DFT results

SnSiC2 in P63mc by PET-OMAD-S (machine-learned potential) → V/N 13 Å³ per atom
L10 GaTi by GGA-PBEsol → V/N 15 Å³ per atom